PBEsol predicts that rutile TiO<sub>2</sub> with 2 Y_Ti and 1 V_O per 8-f.u. cell (lowest-energy configuration found, (101) film coherently strained to IrO<sub>2</sub>, space group P1, ideal rutile axes) (remark: the same calculation in r2SCAN+rVV10 missed its lab check; the rutile cell is partly reconstructed; the cell is polar, so this may be a frozen ferroelectric's response; r2SCAN+rVV10 missed a lab check of how strain shifts anatase's soft mode; undoped rutile TiO2 comes out much too soft) has a soft phonon frequency for polarization along a of 248 1/cm, a polar soft-mode frequency ω<sub>SM</sub> along b of 78 1/cm, a frequency of the soft mode polarized along c of 78 1/cm, a soft-mode dielectric strength normalised to the sum over all polar phonons (E ∥ a) of 0.10, a fractional soft-mode contribution to ε<sub>ion</sub> along b of 0.28 and a soft-mode dielectric strength normalised to the sum over all polar phonons (E ∥ c) of 0.47.
r2SCAN+rVV10 gives a perovskite (SrTiO<sub>3</sub>)_8 cell with 1 O missing and Ga occupying 2 of the Ti positions (lowest arrangement found, stress-free, space group Pmm2, pseudocubic axes a ≤ b ≤ c) (remark: this method missed its lab check; the cell is polar, so this may be a frozen ferroelectric's response; its symmetry isn't settled; omits the quantum motion that keeps real SrTiO3 non-polar) a soft phonon frequency for polarization along a of 44 1/cm, a polar soft-mode frequency ω<sub>SM</sub> along b of -17 1/cm, a frequency of the soft mode polarized along c of 60 1/cm, a soft-mode dielectric strength normalised to the sum over all polar phonons (E ∥ a) of 0.12, a fractional soft-mode contribution to ε<sub>ion</sub> along b of 0.39 and a soft-mode dielectric strength normalised to the sum over all polar phonons (E ∥ c) of 0.97.